Crystal, Case, Theory, Remark, Result
amorphous InGaZnO4 (cooled at 3 K/ps), "O atom (bonded to 2 In, 1 Ga and 1 Zn; 3.40 Å from the defect) at interstitial H (charge +1; as a hydroxyl; nearest metals In at 2.6 Å, In at 2.6 Å, In at 2.6 Å, Zn at 2.7 Å and Zn at 3.0 Å)", HSE06 on r2SCAN geometries, such values missed their lab check; a learned potential made the glass, ¹⁷O quadrupole coupling C_Q (eQV_zz/h) -2.53 MHz
amorphous phase of In-Ga-Zn-O with 3:2:1 cation stoichiometry, "O atom (bonded to 2 In and 2 Ga; 3.69 Å from the defect) at interstitial H (charge -1; as H on metal; nearest metals In at 1.8 Å, In at 1.9 Å, Ga at 2.9 Å, Ga at 3.0 Å and Ga at 3.1 Å)", r²SCAN, such values missed their lab check; a learned potential made the glass; usually not the lowest form at this charge; includes a lasting rearrangement of the glass, ¹⁷O quadrupole coupling C_Q (eQV_zz/h) -2.74 MHz; ηQ 0.32
amorphous GaZnO_x (Ga/Zn = 5/1), "O atom (bonded to 3 Ga at 1.91 to 2.05 Å), defect-free, quenched sample 4", r²SCAN, such values missed their lab check; a learned potential made the glass, ¹⁷O quadrupole coupling C_Q (eQV_zz/h) 4.52 MHz; ηQ 0.30
amorphous phase of In-Ga-Zn-O with 10:1:1 cation stoichiometry, "O atom (bonded to 2 In and 1 Ga; 3.32 Å from the defect) at an O vacancy (charge +2; the missing O was bonded to 2 In and 1 Zn; nearest metals Zn at 1.9 Å, In at 2.2 Å, In at 2.3 Å, In at 3.2 Å and In at 3.5 Å)", HSE06 on r2SCAN geometries, such values missed their lab check; a learned potential made the glass, ¹⁷O quadrupole coupling C_Q (eQV_zz/h) 4.31 MHz
amorphous InZnO_x (In/Zn = 1/1), "O atom (bonded to 3 In and 1 Zn at 1.95 to 2.32 Å), defect-free, quenched sample 5", r²SCAN, such values missed their lab check; a learned potential made the glass, ¹⁷O quadrupole coupling C_Q (eQV_zz/h) 2.98 MHz; ηQ 0.79
amorphous In-Ga oxide (In:Ga = 3:1), "O atom (bonded to 4 In; 3.70 Å from the defect) at an O vacancy holding two H (charge +2; as one H on metal and a hydroxyl; the missing O was bonded to 4 In; nearest metals In at 2.2 Å, In at 2.2 Å, In at 2.2 Å, In at 2.7 Å and In at 3.8 Å)", LAK on r2SCAN geometries, such values missed their lab check; a learned potential made the glass, ¹⁷O quadrupole coupling C_Q (eQV_zz/h) 1.80 MHz
amorphous InZnO_x (In/Zn = 5/1), "O atom (bonded to 3 In; 3.00 Å from the defect) at an O vacancy (charge +2; the missing O was bonded to 4 In; nearest metals In at 2.4 Å, In at 2.4 Å, In at 2.5 Å, In at 2.6 Å and Zn at 3.7 Å)", LAK on r2SCAN geometries, such values missed their lab check; a learned potential made the glass, ¹⁷O quadrupole coupling C_Q (eQV_zz/h) 4.81 MHz
amorphous In-Ga-Zn oxide (In:Ga:Zn = 1:4:1), "O atom (bonded to 1 In and 2 Ga; 3.40 Å from the defect) at an O vacancy (charge 0; the missing O was bonded to 1 In and 2 Ga; nearest metals In at 1.2 Å, Ga at 1.6 Å, Ga at 3.2 Å, Ga at 3.3 Å and Ga at 3.4 Å)", r²SCAN, "such values missed their lab check; a learned potential made the glass; includes a lasting rearrangement of the glass; the sign means little, as η is near 1", ¹⁷O quadrupole coupling C_Q (eQV_zz/h) -4.02 MHz; ηQ 0.99
amorphous phase of In-Ga-Zn-O with 1:1:2 cation stoichiometry, "O atom (bonded to 1 Ga and 3 Zn; 3.35 Å from the defect) at interstitial H (charge +1; as a hydroxyl; nearest metals Zn at 2.4 Å, Zn at 2.6 Å, Ga at 2.6 Å, In at 2.8 Å and Ga at 2.8 Å)", HSE06 on r2SCAN geometries, such values missed their lab check; a learned potential made the glass, ¹⁷O quadrupole coupling C_Q (eQV_zz/h) -3.07 MHz
amorphous phase of In-Ga-Zn-O with 2:1:3 cation stoichiometry, "O atom (bonded to 2 In and 1 Ga; 3.26 Å from the defect) at an O vacancy (charge 0; the missing O was bonded to 2 In, 1 Ga and 1 Zn; nearest metals In at 1.7 Å, Zn at 1.9 Å, Ga at 2.1 Å, In at 2.7 Å and Zn at 3.7 Å)", HSE06 on r2SCAN geometries, such values missed their lab check; a learned potential made the glass, ¹⁷O quadrupole coupling C_Q (eQV_zz/h) 5.75 MHz
amorphous Ga-Zn oxide (Ga:Zn = 1:2), "O atom (bonded to 1 Ga and 3 Zn; 3.21 Å from the defect) at an O vacancy holding one H (charge +1; as H on metal; the missing O was bonded to 1 Ga and 2 Zn; nearest metals Ga at 1.8 Å, Zn at 1.9 Å, Zn at 2.4 Å, Zn at 3.3 Å and Zn at 3.4 Å)", HSE06 on r2SCAN geometries, such values missed their lab check; a learned potential made the glass, ¹⁷O quadrupole coupling C_Q (eQV_zz/h) -2.17 MHz
amorphous InZnO_x (In/Zn = 1/5), "O atom (bonded to 4 Zn at 1.93 to 2.03 Å), defect-free, quenched sample 3", HSE06 on r2SCAN geometries, such values missed their lab check; a learned potential made the glass, ¹⁷O quadrupole coupling C_Q (eQV_zz/h) 3.13 MHz
amorphous In-Ga oxide (In:Ga = 2:1), "O atom (bonded to 1 In and 2 Ga; 2.57 Å from the defect) at an O vacancy holding one H (charge -1; as H on metal; the missing O was bonded to 2 In and 2 Ga; nearest metals In at 1.6 Å, In at 2.0 Å, Ga at 2.2 Å, Ga at 3.0 Å and Ga at 3.3 Å)", LAK on r2SCAN geometries, "such values missed their lab check; a learned potential made the glass; it may ionize in a larger cell; metals trap two of the electrons, and in HSE06 such forms are almost never as stable as charge +1; includes a lasting rearrangement of the glass", ¹⁷O quadrupole coupling C_Q (eQV_zz/h) -4.63 MHz
amorphous InGaO_x (In/Ga = 1/5), "O atom (bonded to 3 Ga; 3.40 Å from the defect) at an O vacancy holding one H (charge +1; as H on metal; the missing O was bonded to 1 In and 2 Ga; nearest metals Ga at 1.8 Å, In at 2.3 Å, Ga at 3.0 Å, Ga at 3.6 Å and Ga at 3.7 Å)", r²SCAN, such values missed their lab check; a learned potential made the glass; includes a lasting rearrangement of the glass, ¹⁷O quadrupole coupling C_Q (eQV_zz/h) 5.18 MHz; ηQ 0.71
amorphous InGaO_x (In/Ga = 1/1), "O atom (of a hydroxyl; neighbours Ga at 1.91 Å (which has 5 O), Ga at 1.99 Å (5 O); H at 0.989 Å; 0.99 Å from the defect) at interstitial H (charge -1; as a hydroxyl; nearest metals In at 2.4 Å, Ga at 2.4 Å, Ga at 2.5 Å, Ga at 2.8 Å and Ga at 3.1 Å)", HSE06 on r2SCAN geometries, "such values missed their lab check; a learned potential made the glass; it may ionize in a larger cell; metals trap two of the electrons, and in HSE06 such forms are almost never as stable as charge +1", ¹⁷O quadrupole coupling C_Q (eQV_zz/h) -6.12 MHz; ηQ 0.28
amorphous phase of In-Ga-Zn-O with 5:1:6 cation stoichiometry, "O atom (bonded to 2 In and 2 Zn; 3.60 Å from the defect) at interstitial H (charge +1; as a hydroxyl; nearest metals Zn at 2.2 Å, In at 2.5 Å, Zn at 2.5 Å, In at 2.5 Å and In at 2.6 Å)", LAK on r2SCAN geometries, such values missed their lab check; a learned potential made the glass, ¹⁷O quadrupole coupling C_Q (eQV_zz/h) 3.14 MHz
amorphous GaZnO_x (Ga/Zn = 1/5), "O atom (bonded to 1 Ga and 2 Zn at 1.81 to 1.99 Å), defect-free, quenched sample 3", HSE06 on r2SCAN geometries, such values missed their lab check; a learned potential made the glass, ¹⁷O quadrupole coupling C_Q (eQV_zz/h) -4.37 MHz
amorphous In-Ga-Zn oxide (In:Ga:Zn = 4:1:1), "O atom (bonded to 2 In and 1 Zn; 1.85 Å from the defect) at an O vacancy holding two H (charge +2; as one H on metal and a hydroxyl; the missing O was bonded to 4 In; nearest metals In at 2.1 Å, In at 2.3 Å, In at 2.5 Å, In at 2.6 Å and Ga at 3.3 Å)", HSE06 on r2SCAN geometries, such values missed their lab check; a learned potential made the glass, ¹⁷O quadrupole coupling C_Q (eQV_zz/h) 5.31 MHz
In2O3 (amorphous), "O atom (bonded to 4 In; 3.68 Å from the defect) at interstitial H (charge -1; as a hydroxyl; nearest metals In at 2.6 Å, In at 2.7 Å, In at 2.7 Å, In at 2.7 Å and In at 2.9 Å)", LAK on r2SCAN geometries, "such values missed their lab check; a learned potential made the glass; it may ionize in a larger cell; metals trap two of the electrons, and in HSE06 such forms are almost never as stable as charge +1; the sign means little, as η is near 1", ¹⁷O quadrupole coupling C_Q (eQV_zz/h) -2.29 MHz
amorphous Ga-Zn oxide (Ga:Zn = 2:1), "O atom (bonded to 2 Ga and 1 Zn; 2.81 Å from the defect) at an O vacancy (charge 0; the missing O was bonded to 3 Ga; nearest metals Ga at 1.4 Å, Ga at 1.6 Å, Ga at 2.0 Å, Zn at 3.4 Å and Ga at 3.5 Å)", HSE06 on r2SCAN geometries, such values missed their lab check; a learned potential made the glass, ¹⁷O quadrupole coupling C_Q (eQV_zz/h) 6.06 MHz
amorphous InGaO_x (In/Ga = 1/2), "O atom (bonded to 1 In and 2 Ga; 3.80 Å from the defect) at an O vacancy (charge 0; the missing O was bonded to 1 In and 2 Ga; nearest metals Ga at 1.5 Å, In at 1.5 Å, Ga at 2.5 Å, Ga at 3.3 Å and In at 3.4 Å)", LAK on r2SCAN geometries, such values missed their lab check; a learned potential made the glass, ¹⁷O quadrupole coupling C_Q (eQV_zz/h) 6.05 MHz
amorphous phase of In-Ga-Zn-O with 1:3:2 cation stoichiometry, "O atom (bonded to 1 In, 1 Ga and 2 Zn at 1.86 to 2.20 Å), defect-free, quenched sample 6", r²SCAN, such values missed their lab check; a learned potential made the glass, ¹⁷O quadrupole coupling C_Q (eQV_zz/h) 4.34 MHz; ηQ 0.43
amorphous phase of In-Ga-Zn-O with 1:2:1 cation stoichiometry, "O atom (bonded to 2 In and 2 Ga; 2.92 Å from the defect) at an O vacancy holding one H (charge +1; as H on metal; the missing O was bonded to 1 In, 1 Ga and 1 Zn; nearest metals Zn at 2.0 Å, Ga at 2.0 Å, In at 2.9 Å, Ga at 3.1 Å and Ga at 3.2 Å)", LAK on r2SCAN geometries, such values missed their lab check; a learned potential made the glass, ¹⁷O quadrupole coupling C_Q (eQV_zz/h) 2.61 MHz
amorphous phase of In-Ga-Zn-O with 2:1:2 cation stoichiometry, "O atom (bonded to 2 In and 2 Zn; 3.37 Å from the defect) at an O vacancy holding one H (charge -1; as H on metal; the missing O was bonded to 3 In and 1 Zn; nearest metals In at 1.8 Å, In at 2.2 Å, Zn at 2.2 Å, In at 2.3 Å and Zn at 3.7 Å)", HSE06 on r2SCAN geometries, "such values missed their lab check; a learned potential made the glass; it may ionize in a larger cell; metals trap two of the electrons, and in HSE06 such forms are almost never as stable as charge +1", ¹⁷O quadrupole coupling C_Q (eQV_zz/h) -1.96 MHz